First-principles data

hexagonal La2O3 [P-3m1], P on La's site
functional: hybrid DFT (HSE06)
shortest P–O bond length, q = +2: 1.54 Å
P displacement from the ideal lattice site, charge state +2: 0.85 Å
shortest P–O bond length, q = 0: 1.64 Å
P displacement from the ideal lattice site, charge state 0: 0.10 Å

wurtzite BeO, phosphorus interstitial defect
functional: hybrid DFT (HSE06)
remark: the guest may have taken a host atom's site; this charge state isn't settled
shortest P–O bond length, q = +3: 1.61 Å
shortest P–Be bond length, q = -3: 1.91 Å

ferroelectric LiTaO$_{3}$, phosphorus interstitial defect
functional: hybrid DFT (HSE06)
shortest P–O bond length, q = +5: 1.72 Å
shortest P–O bond length, q = +3: 1.66 Å
shortest P–O bond length, q = -1: 1.77 Å
shortest P–Li bond length, q = -3: 2.26 Å

B-Ta$_{2}$O$_{5}$, phosphorus-for-tantalum substitution
functional: DD-RSH-CAM
remark: this charge state isn't settled
shortest P–O bond length, q = -2: 1.58 Å
P displacement from the ideal lattice site, charge state -2: 0.48 Å

HfSiO$_{4}$ [#141], phosphorus-for-silicon substitution
functional: DFT (r2SCAN)
shortest P–O bond length, q = -1: 1.56 Å
P displacement from the ideal lattice site, charge state -1: 1.08 Å

WO$_{3}$ [#14], phosphorus-for-oxygen substitution, 4e Wyckoff site, 2 W neighbours, mean distance 1.97 Å
functional: DFT (r2SCAN)
shortest P–O bond length, q = +3: 1.66 Å
P displacement from the ideal lattice site, charge state +3: 1.56 Å

alpha-Al$_{2}$O$_{3}$ [#167], phosphorus interstitial defect
functional: DD-RSH-CAM
shortest P–O bond length, q = +5: 1.61 Å
shortest P–O bond length, q = +4: 1.56 Å
shortest P–O bond length, q = +3: 1.57 Å
shortest P–O bond length, q = +1: 1.77 Å
shortest P–O bond length, q = -1: 1.61 Å
shortest P–Al bond length, q = -3: 2.14 Å

ordered Hf$_{0.5}$Zr$_{0.5}$O$_{2}$ [#4], phosphorus-for-oxygen substitution, ordered alloy, substitution at a 2a site surrounded by 2 zirconium, 1 hafnium and 1 oxygen atoms, on average 2.21 Å away
functional: DD-RSH-CAM
shortest P–O bond length, q = +5: 1.58 Å
P displacement from the ideal lattice site, charge state +5: 1.46 Å
shortest P–O bond length, q = +3: 1.63 Å
P displacement from the ideal lattice site, charge state +3: 1.16 Å
shortest P–O bond length, q = +1: 1.71 Å
P displacement from the ideal lattice site, charge state +1: 0.78 Å

m-ZrO$_{2}$, phosphorus-for-zirconium substitution
functional: hybrid DFT (HSE06)
shortest P–O bond length, q = +1: 1.53 Å
P displacement from the ideal lattice site, charge state +1: 0.68 Å
shortest P–O bond length, q = -1: 1.63 Å
P displacement from the ideal lattice site, charge state -1: 0.61 Å

alpha-TeO$_{2}$, phosphorus-for-tellurium substitution
functional: hybrid DFT (HSE06)
shortest P–O bond length, q = +1: 1.51 Å
P displacement from the ideal lattice site, charge state +1: 0.52 Å
shortest P–O bond length, q = 0: 1.48 Å
P displacement from the ideal lattice site, charge state 0: 0.57 Å
shortest P–O bond length, q = -1: 1.45 Å
P displacement from the ideal lattice site, charge state -1: 0.64 Å

HfO$_{2}$ [#29], phosphorus-for-hafnium substitution
functional: hybrid DFT (HSE06)
shortest P–O bond length, q = +1: 1.54 Å
P displacement from the ideal lattice site, charge state +1: 0.76 Å
shortest P–O bond length, q = -1: 1.64 Å
P displacement from the ideal lattice site, charge state -1: 0.58 Å

ferroelectric LiNbO3 [R3c], interstitial P
functional: hybrid DFT (HSE06)
remark: this charge state isn't settled
shortest P–O bond length, q = +5: 1.54 Å
shortest P–O bond length, q = +3: 1.57 Å
shortest P–O bond length, q = +2: 1.56 Å
shortest P–O bond length, q = -2: 1.77 Å